Simulation summary

Within r²SCAN, Ho3Pt4Al7 intermetallic (space group C2/m) is found to have a mean imaginary relative permittivity ε″ due to interband transitions in the 800–2500 nm range of 45.9, a mean absorption cross section per unit volume of a small sphere in water at wavelengths from 700 to 1350 nm of 4.5 μm² per μm³ and a mean absorption cross section per unit volume of a small sphere in water at wavelengths from 400 to 700 nm of 19.8 μm² per μm³.
LuBiS3 (lutetium bismuth sulfide) (space group Pnma) (temperature: 300) was studied in Boltzmann equation in r2SCAN, where its r2SCAN direction-averaged lattice thermal conductivity κL at 300 K equals 1.58 W/(m K), its 300 K lattice thermal conductivity (LTC) in the lowest-κ direction from r2SCAN Boltzmann transport calculations equals 0.89 W/(m K), its κL anisotropy (max/min) at 300 K from the r²SCAN phonon BTE equals 2.82, its r2SCAN Boltzmann-equation mean phonon linewidth relative to frequency at 300 K equals 3.06 % and its off-diagonal share of the lattice thermal conductivity at 300 K from r2SCAN Boltzmann transport equals 14.24 %.
Within r²SCAN, Sc4Bi3Se (scandium bismuth selenide) (space group Cmmm) is found to have an average volume per atom of 25 Å3/atom.
Nb3Mo2 intermetallic (space group I4/mmm) was studied in r2SCAN+rVV10, where its plasma energy along the a direction equals 7.83 eV, its ħω_p,b equals 7.83 eV, its Drude plasma frequency for E ∥ c equals 6.47 eV and its ħω_p (largest principal component) equals 7.83 eV.
monoclinic LiYO2 (1 2 1) was studied in r²SCAN, where its E_surf equals 1.0 J/m2.
10H-silicon carbide (space group P3m1) was studied in Boltzmann equation in r2SCAN, where its off-diagonal share of the lattice thermal conductivity at 300 K from r2SCAN Boltzmann transport equals 0.63 %, its κL anisotropy (max/min) at 300 K from the r²SCAN phonon BTE equals 1.46, its 300 K lattice thermal conductivity (LTC) in the lowest-κ direction from r2SCAN Boltzmann transport calculations equals 264.13 W/(m K), its r2SCAN Boltzmann-equation mean phonon linewidth relative to frequency at 300 K equals 0.13 % and its r2SCAN BTE lattice thermal conductivity at 300 K, averaged over x, y and z equals 345.46 W/(m K). In the lab, SiC (6H, P63mc) shows a thermal conductivity of 4.9 W/(cm K) (293 K, doping 1e17 cm-3).
Within r2SCAN+rVV10, MgRhP (magnesium rhodium phosphide) (space group P63/mmc) is found to have a theoretical density of 5.33 g/cm3, an energy relative to competing phases of 233 meV/atom, a crystal binding energy relative to isolated atoms of 4.32 eV/atom and a N(EF) of 0.54 per eV per atom.
InGeSe (space group R-3m) was studied in r²SCAN, where its theoretical density equals 5.23 g/cm3, its energy relative to competing phases equals 4 meV/atom and its crystal binding energy relative to isolated atoms equals 3.38 eV/atom.
The (2-1-11) surface of Hg3AsF6 (space group P-31m) was studied in r2SCAN+rVV10, where its E_surf equals 0.4 J/m2.
Within r²SCAN, CaPdIn intermetallic (space group P-62m) is found to have a theoretical density of 6.42 g/cm3, an energy relative to competing phases of 23 meV/atom, a crystal binding energy relative to isolated atoms of 3.61 eV/atom and a N(EF) of 0.59 per eV per atom.
Within r²SCAN, ScZrNi2Sn2 intermetallic (space group R3m) is found to have a mean imaginary relative permittivity ε″ due to interband transitions in the 800–2500 nm range of 8.8, a mean absorption cross section per unit volume of a small sphere in water at wavelengths from 700 to 1350 nm of 3.0 μm² per μm³ and a mean absorption cross section per unit volume of a small sphere in water at wavelengths from 400 to 700 nm of 8.6 μm² per μm³.
ZnIn2SnSb4 (zinc indium tin antimonide) (space group I-42m) was studied in r2SCAN+rVV10 with the gap of HSE06, with independent particles, where its film extinction coefficient at 193 nm equals 2.29 and its n_film(193 nm) equals 0.89.